DFT results

1. the reaction MoO2(C2H5)I* + H* → MoO2I* + C2H6* on Mo(110): harmonic transition-state theory on RPBE//rev-vdW-DF2 (remark: a bond is so stretched that an adsorbate may be little more than its pieces; only an estimate, as no saddle converged) 300 °C reverse rate constant per site at unit coverages, log10(k/s⁻¹) 10.9